DFT results

Q: What does r2SCAN+rVV10 give for the (001) surface of Rb3Ga2As2 in Immm?
A: The vacuum work function is 1.32 eV.

Q: What does r²SCAN give for LaSnO in P4/nmm, No. 129?
A: The crystallographic density Dx is 6.42 g cm⁻³, the formation energy with respect to competing phases is -61 meV/atom and the total DOS at the Fermi energy is 0.21 per eV per atom.

Q: What does r²SCAN give for Zr6P2N in C2/m, No. 12?
A: The middle principal plasma frequency normalised by the highest is 0.75, the solar absorptivity of a planar surface is 46 %, the light transmittance τv of a layer of thickness 10 nm under daylight illumination is 23 %, the plasmonic quality factor −ε1/ε2 at 633 nm is 0.00, the reflectivity at 633 nm is 52 % and the 633 nm reflectivity contrast between light polarizations is 5 points.

Q: What does r2SCANh give for alpha-alumina in R-3c, No. 167?
A: The calculated lowest direct bandgap is 8.17 eV, the crystallographic density Dx is 4.02 g cm⁻³ and the formation energy with respect to competing phases is -336 meV/atom.
In experiments on it, the band gap is 8.8 eV (α, 300 K) and the density is 3.99 g/cm³ (hexagonal, 298 K).

Task: estimate the r²SCAN result for La3Si2O(101) surface in C2/c, No. 15.
Answer: vacuum work function 2.95 eV

Q: What does r²SCAN give for the (110) surface of Nb4Ru in C2/m?
A: The vacuum work function is 4.03 eV.

Q: What does r2SCAN+rVV10 give for Fe5B2(10-1) surface in C2/c, No. 15?
A: The vacuum work function is 4.06 eV.

Task: estimate the r2SCAN+U result for SnV2O6 in C2/m, No. 12.
Answer: maximum on-site magnetic moment 0.77 μB, μ_0M_s 0.00 T and energy advantage of parallel spin alignment over the best alternative arrangement -22 meV per magnetic atom

Task: estimate the r²SCAN result for Bi3W2SbO12 in P1, No. 1.
Answer: formation energy per atom -1.83 eV per atom

Q: What does r²SCAN give for titanyl sulfate in Pnma, No. 62?
A: The formation energy per atom is -2.21 eV per atom.
When TiO(SO4) (phase not stated) is measured, the formation enthalpy is -2.4238 eV/atom (298 K).

Task: estimate the HSE06 result for Cs4Ti3S14 in C2/c, No. 15.
Answer: calculated lowest direct bandgap 2.28 eV

Q: What does r2SCAN+rVV10 give for YHfNi in P4/nmm, No. 129?
A: The formation energy per atom is -0.30 eV per atom.

Task: estimate the Boltzmann equation in r2SCAN+U, with V's mass set to 24.3 result for Mg5VO6 in C2/m (temperature: 300, mass of: V, mass: 24.3) (remark: without scattering by spins).
Answer: b-axis κL at room temperature (r2SCAN+U, phonon BTE, one element's mass altered) 33.33 W/(m·K) and lattice thermal conductivity along the c axis at room temperature (BTE, r2SCAN+U, one element's mass altered) 37.92 W/(m·K)

Task: estimate the HSE06, on the structure from r2SCAN+U result for Mg2Nb2VO8 in C2/c, No. 15.
Answer: high-frequency dielectric constant 4.57

Q: What does HSE06 give for Gd2TiO5 in Pnma (temperature: 300) (remark: without scattering by spins)?
A: The κph at room temperature along the most thermally conductive direction, from the BTE at the HSE06 level is 8.58 W/(m·K), the average isotopically pure lattice thermal conductivity at room temperature (BTE, HSE06) is 6.25 W/(m·K), the κ_lat (a axis, 300 K, HSE06 BTE) is 4.86 W/(m·K), the HSE06-BTE κl ∥ b at room temperature is 8.58 W/(m·K) and the lattice part of the thermal conductivity parallel to c at room temperature (Boltzmann transport theory, HSE06 hybrid DFT) is 5.20 W/(m·K).

Task: estimate the r²SCAN result for corundum-type Mg4Nb2O9.
Answer: r2SCAN-BTE phonon thermal conductivity at room temperature, maximised over all directions 7.77 W/(m·K)